DFT results

r2SCAN predicts that WVN2 (Pmm2) has a formation energy from the elements of -0.84 eV per atom.
GFN1-xTB (tight binding) gives WSeS (P-6m2) (-2.4% biaxial strain in the (0001) plane) a directionally averaged hole effective mass (harmonic mean) of 0.836 m0, a ΔE vs. the undeformed cell of 14.97 meV per atom and an average in-plane stress (tensile positive) of -5.830 GPa.